First-principles data

| Compound | Space group | Method | Result |
|---|---|---|---|
| Cs4NiP2S8 | P-1, #2 | HSE06 | theoretical min. direct gap 3.19 eV; theoretical band gap including spin-orbit coupling 3.10 eV |
| TlInP2S6 | P-1 | HSE06 | theoretical min. direct gap 2.93 eV; theoretical band gap including spin-orbit coupling 2.73 eV; theoretical minimum direct band gap with spin-orbit coupling 2.89 eV |
| CaAg2ZrF8 | Pmmm, #47 | HSE06 | theoretical min. direct gap 4.59 eV; theoretical band gap including spin-orbit coupling 4.46 eV |
| Ac2PtN2 | I4/mmm, #139 | r2SCAN | theoretical min. direct gap 0.11 eV; theoretical band gap including spin-orbit coupling 0.06 eV |
| RbAuZrS3 | P2_1/m, #11 | HSE06 | theoretical min. direct gap 0.58 eV; theoretical band gap including spin-orbit coupling 0.62 eV; theoretical minimum direct band gap with spin-orbit coupling 0.65 eV |
| Rb3PuBr7 | Cm, #8 | r2SCAN+U | theoretical min. direct gap 0.93 eV; theoretical band gap including spin-orbit coupling 1.01 eV |
| Na3LiCuTeO6 | C2, #5 | HSE06 | theoretical min. direct gap 3.92 eV; theoretical band gap including spin-orbit coupling 3.83 eV |
| CsH3PO3F | P2_1/c, #14 | HSE06 | theoretical min. direct gap 8.55 eV; theoretical band gap including spin-orbit coupling 8.49 eV |
| K2MnSi3O8 | P1 | HSE06 | theoretical min. direct gap 4.04 eV |
| CeGdZn2As2O2 | P4mm | HSE06 | theoretical min. direct gap 1.50 eV |
| Cs5RbF6 | C2/m | HSE06 | theoretical min. direct gap 7.35 eV; theoretical band gap including spin-orbit coupling 7.27 eV |
| FeThF6 | I4/mmm, #139 | HSE06 | theoretical min. direct gap 4.04 eV; theoretical band gap including spin-orbit coupling 3.84 eV |